First-principles data

With G0W0@ωB97X-D3(BJ)//ωB97X-D3(BJ), we obtain for gaseous SnS (name: tin monosulfide) an ionisation energy of occupied level 1, counted from the highest, degenerate levels grouped of 9.5 eV. Calculations on gaseous WF3(OH) (name: trifluoro(hydroxo)tungsten) with G0W0@ωB97X-D3(BJ)//ωB97X-D3(BJ) (remark: not checked against measurements) yield an ionisation energy of occupied level 1, counted from the highest, degenerate levels grouped of 8.8 eV, an ionisation energy of occupied level 2, counted from the highest, degenerate levels grouped of 13.8 eV, an ionisation energy of occupied level 3, counted from the highest, degenerate levels grouped of 14.3 eV, an ionisation energy of occupied level 4, counted from the highest, degenerate levels grouped of 14.9 eV, an ionisation energy of occupied level 5, counted from the highest, degenerate levels grouped of 15.4 eV and an ionisation energy of occupied level 6, counted from the highest, degenerate levels grouped of 15.7 eV. With G0W0@ωB97X-D3(BJ)//ωB97X-D3(BJ), we obtain for gaseous BMeI2 (name: diiodo(methyl)borane) an ionisation energy of occupied level 1, counted from the highest, degenerate levels grouped of 9.5 eV, an ionisation energy of occupied level 2, counted from the highest, degenerate levels grouped of 9.9 eV, an ionisation energy of occupied level 3, counted from the highest, degenerate levels grouped of 10.1 eV, an ionisation energy of occupied level 4, counted from the highest, degenerate levels grouped of 10.8 eV, an ionisation energy of occupied level 5, counted from the highest, degenerate levels grouped of 11.7 eV and an ionisation energy of occupied level 6, counted from the highest, degenerate levels grouped of 12.9 eV. Calculations on gaseous SeH(NEtMe) (name: (ethylmethylamido)hydridoselenium) with G0W0@ωB97X-D3(BJ)//ωB97X-D3(BJ) yield an ionisation energy of occupied level 1, counted from the highest, degenerate levels grouped of 8.9 eV, an ionisation energy of occupied level 2, counted from the highest, degenerate levels grouped of 9.2 eV, an ionisation energy of occupied level 3, counted from the highest, degenerate levels grouped of 11.6 eV, an ionisation energy of occupied level 4, counted from the highest, degenerate levels grouped of 12.8 eV, an ionisation energy of occupied level 5, counted from the highest, degenerate levels grouped of 12.9 eV and an ionisation energy of occupied level 6, counted from the highest, degenerate levels grouped of 13.3 eV. Calculations on gaseous GeEt2 (name: diethylgermanium) with G0W0@ωB97X-D3(BJ)//ωB97X-D3(BJ) yield an ionisation energy of occupied level 1, counted from the highest, degenerate levels grouped of 8.1 eV, an ionisation energy of occupied level 2, counted from the highest, degenerate levels grouped of 9.7 eV, an ionisation energy of occupied level 3, counted from the highest, degenerate levels grouped of 12.3 eV, an ionisation energy of occupied level 4, counted from the highest, degenerate levels grouped of 12.6 eV, an ionisation energy of occupied level 5, counted from the highest, degenerate levels grouped of 12.7 eV and an ionisation energy of occupied level 6, counted from the highest, degenerate levels grouped of 13.1 eV. Calculations on gaseous BH2(PH3) (name: dihydrido(phosphine)boron) with G0W0@ωB97X-D3(BJ)//ωB97X-D3(BJ) (remark: not checked against measurements) yield an ionisation energy of occupied level 1, counted from the highest, degenerate levels grouped of 7.0 eV, an ionisation energy of occupied level 2, counted from the highest, degenerate levels grouped of 12.1 eV, an ionisation energy of occupied level 3, counted from the highest, degenerate levels grouped of 12.4 eV, an ionisation energy of occupied level 4, counted from the highest, degenerate levels grouped of 14.6 eV, an ionisation energy of occupied level 5, counted from the highest, degenerate levels grouped of 15.1 eV and an ionisation energy of occupied level 6, counted from the highest, degenerate levels grouped of 15.4 eV. Calculations on gaseous SiH(OMe)3 (name: trimethoxysilane) with G0W0@ωB97X-D3(BJ)//ωB97X-D3(BJ) yield an ionisation energy of occupied level 1, counted from the highest, degenerate levels grouped of 11.0 eV, an ionisation energy of occupied level 2, counted from the highest, degenerate levels grouped of 11.3 eV, an ionisation energy of occupied level 3, counted from the highest, degenerate levels grouped of 11.8 eV, an ionisation energy of occupied level 4, counted from the highest, degenerate levels grouped of 12.5 eV, an ionisation energy of occupied level 5, counted from the highest, degenerate levels grouped of 13.7 eV and an ionisation energy of occupied level 6, counted from the highest, degenerate levels grouped of 15.3 eV. Calculations on gaseous TaCl3(NH2) (name: amidotrichlorotantalum) with G0W0@ωB97X-D3(BJ)//ωB97X-D3(BJ) (remark: not checked against measurements) yield an ionisation energy of occupied level 1, counted from the highest, degenerate levels grouped of 7.0 eV, an ionisation energy of occupied level 2, counted from the highest, degenerate levels grouped of 10.8 eV, an ionisation energy of occupied level 3, counted from the highest, degenerate levels grouped of 11.7 eV, an ionisation energy of occupied level 4, counted from the highest, degenerate levels grouped of 12.0 eV, an ionisation energy of occupied level 5, counted from the highest, degenerate levels grouped of 12.4 eV and an ionisation energy of occupied level 6, counted from the highest, degenerate levels grouped of 12.9 eV. Calculations on gaseous SeMe(CF3) (name: methyl(trifluoromethyl)selenium) with G0W0@ωB97X-D3(BJ)//ωB97X-D3(BJ) yield an ionisation energy of occupied level 1, counted from the highest, degenerate levels grouped of 9.5 eV, an ionisation energy of occupied level 2, counted from the highest, degenerate levels grouped of 12.1 eV, an ionisation energy of occupied level 3, counted from the highest, degenerate levels grouped of 13.1 eV, an ionisation energy of occupied level 4, counted from the highest, degenerate levels grouped of 15.3 eV, an ionisation energy of occupied level 5, counted from the highest, degenerate levels grouped of 15.4 eV and an ionisation energy of occupied level 6, counted from the highest, degenerate levels grouped of 15.4 eV. Calculations on gaseous CH2=CMeCOOMe (name: methyl methacrylate) with G0W0@ωB97X-D3(BJ)//ωB97X-D3(BJ) yield an ionisation energy of occupied level 1, counted from the highest, degenerate levels grouped of 10.2 eV, an ionisation energy of occupied level 2, counted from the highest, degenerate levels grouped of 10.6 eV, an ionisation energy of occupied level 3, counted from the highest, degenerate levels grouped of 11.4 eV, an ionisation energy of occupied level 4, counted from the highest, degenerate levels grouped of 13.0 eV, an ionisation energy of occupied level 5, counted from the highest, degenerate levels grouped of 13.2 eV and an ionisation energy of occupied level 6, counted from the highest, degenerate levels grouped of 13.8 eV. With G0W0@ωB97X-D3(BJ)//ωB97X-D3(BJ), we obtain for gaseous Ru(O)H2 (name: dihydridooxoruthenium) (remark: not checked against measurements) an ionisation energy of occupied level 1, counted from the highest, degenerate levels grouped of 9.2 eV, an ionisation energy of occupied level 2, counted from the highest, degenerate levels grouped of 9.6 eV, an ionisation energy of occupied level 3, counted from the highest, degenerate levels grouped of 10.5 eV, an ionisation energy of occupied level 4, counted from the highest, degenerate levels grouped of 11.6 eV, an ionisation energy of occupied level 5, counted from the highest, degenerate levels grouped of 11.9 eV and an ionisation energy of occupied level 6, counted from the highest, degenerate levels grouped of 12.0 eV. Calculations on gaseous NbHEt4 (name: tetraethylhydridoniobium) with G0W0@ωB97X-D3(BJ)//ωB97X-D3(BJ) (remark: not checked against measurements) yield an ionisation energy of occupied level 1, counted from the highest, degenerate levels grouped of 8.7 eV, an ionisation energy of occupied level 2, counted from the highest, degenerate levels grouped of 9.2 eV, an ionisation energy of occupied level 3, counted from the highest, degenerate levels grouped of 9.8 eV, an ionisation energy of occupied level 4, counted from the highest, degenerate levels grouped of 11.8 eV, an ionisation energy of occupied level 5, counted from the highest, degenerate levels grouped of 12.5 eV and an ionisation energy of occupied level 6, counted from the highest, degenerate levels grouped of 12.7 eV.